DFT results

crystal	symmetry	theory	ratio of the density of states at the Fermi level to its mean on the fuller side	mean density of states on the fuller side [per eV per atom]
hexagonal CSn$_3$Zr$_5$	P6$_3$/mcm	r2SCAN	0.98	0.65
cubic GaLi$_2$Pt	F-43m	r2SCAN	1.15	0.29
hexagonal AlOs$_3$Zr$_2$	P6$_3$/mmc	r2SCAN	0.95	0.90
cubic LuPb$_3$	Pm-3m	r2SCAN	1.07	0.59
cubic Pb$_3$Sr	Pm-3m	r2SCAN	0.44	0.57
hexagonal RhSb$_3$Zr$_5$	P6$_3$/mcm	r2SCAN	1.22	0.71
hexagonal AlLu$_2$Os$_3$	P6$_3$/mmc	r2SCAN	1.30	0.71
orthorhombic AlCuZr	Imma	r2SCAN	0.74	0.70